At the r2SCAN+rVV10 level, phenol adsorbed on clean (100) surface of TiN (1.16 nm² cell) shows a d(O_ads–Ti_surf), shortest of 2.41 angstrom, a d(H_ads–N_surf), shortest of 2.14 angstrom and a net Bader charge on the adsorbed molecule of -0.08 e.